At the DFT (r2SCAN) level, InAlPAs (space group R3m, rhombohedral) (remark: without LO-TO splitting) shows a highest zone-center phonon of 419 cm⁻¹.
At the hybrid DFT (HSE06) level, Ba₂SeH₂ (space group P3̄m1, trigonal) shows an electron effective mass of 0.64 electron masses.
At the mBEEF level, the zirconium vanadium nitride Zr₂VN (space group Immm, orthorhombic) shows a formation energy of -0.85 eV per atom.
According to DD-r²SCANH, Cd2SnO4 (space group Pbam) has a computed band gap of 2.86 eV.
According to DFT (r2SCAN), Ag₂HSeI (space group P2₁/m, monoclinic) has a volume of 25.1 Å³ per atom.
At the DFT (PBEsol) level, the tantalum tungsten molybdenum phosphide Ta₂WMoP₄ (space group P3m1, trigonal) shows a bulk modulus of 230 GPa.
At the DFT (r2SCAN) level, TaNbSi₂C₄ (space group P3m1, trigonal) ((101̄0) biaxial strain, ε∥ = -4.5%, ε⊥ = 0) (remark: without LO-TO splitting) shows a highest zone-center phonon of 850 cm⁻¹.
According to sX-LDA, In₂Ga₂AsP₂Sb (space group P2, monoclinic) has a volume of 25.0 Å³ per atom.